Mg<sub>2</sub>Al<sub>3</sub>GaO<sub>8</sub> in R-3m, rhombohedral | r2SCAN meta-GGA | m<sub>e</sub>*: 0.37 m0